DFT results

SrPdSb [P-6m2], +1% uniaxial strain along [1-100] | GGA-PBEsol (remark: without LO-TO splitting) | highest zone-center phonon 195 cm-1
K3Cu3P2 [R-3m], at 1 GPa | GGA-PBEsol (remark: without LO-TO splitting) | highest zone-center phonon 384 cm-1
SnSi3 [P3m1], -2% uniaxial strain along [0001] | GGA-PBEsol (remark: without LO-TO splitting) | highest zone-center phonon 470 cm-1
ZrMoPt4 [Pmmm] | GGA-PBEsol (remark: without LO-TO splitting) | highest zone-center phonon 214 cm-1
Ni2AuZn3 [P4/mmm], lattice parameters set to Ni2AuCu3 values | HISS (remark: without LO-TO splitting) | highest zone-center phonon 255 cm-1
Zn2Ga3AlO8 [R-3m], -1.5% biaxial strain in the (0001) plane | r²SCAN (remark: without LO-TO splitting) | highest zone-center phonon 746 cm-1
Ra2YMoO6 [Fm-3m], ε_biax = +0.75% in the (001) plane | GGA-PBEsol (remark: without LO-TO splitting) | highest zone-center phonon 740 cm-1
Sc6Sn2SiTe3 [C2/m] | r²SCAN (remark: without LO-TO splitting) | highest zone-center phonon 294 cm-1
MgIrZn [Imma] | PET-OMat-S (machine-learned potential) (remark: without LO-TO splitting) | highest zone-center phonon 318 cm-1
WRh [Pmma], +2.4% biaxial strain in the (010) plane | r²SCAN (remark: without LO-TO splitting) | highest zone-center phonon 191 cm-1
Ba2ZnO3 [Pnma] | MACE-MPA-0+D3(BJ) (machine-learned potential) (remark: without LO-TO splitting) | highest zone-center phonon 465 cm-1
W2Rh [Fd-3m] | HSE (remark: without LO-TO splitting) | highest zone-center phonon 226 cm-1
VF2Cl2 [P2/c], at a pressure of 4.5 GPa | HSE06+D3(BJ) (remark: without LO-TO splitting) | highest zone-center phonon 602 cm-1
CaPdCu2 [R3m] | HSE (remark: without LO-TO splitting) | highest zone-center phonon 220 cm-1
Ti2ZrS4Se2 [P3m1] | r2SCAN+D3(BJ) (remark: without LO-TO splitting) | highest zone-center phonon 363 cm-1
CoZnSi [P21/m], lattice parameters set to CoAlSi values | HSE (remark: without LO-TO splitting) | highest zone-center phonon 451 cm-1